Computed values

According to r2SCAN+U shifted to the HSE06 gap, rhombohedral YBi2NiO6 in R3, #146 has a long-wavelength refractive index of 2.54, an optical permittivity ε_opt of 6.44, a n(589 nm) of 2.63, a double refraction at long wavelengths of 0.055, a double refraction for 589 nm light of 0.008 and a direct-transition absorption onset at α = 1 × 10⁴ cm⁻¹ of 1.24 eV.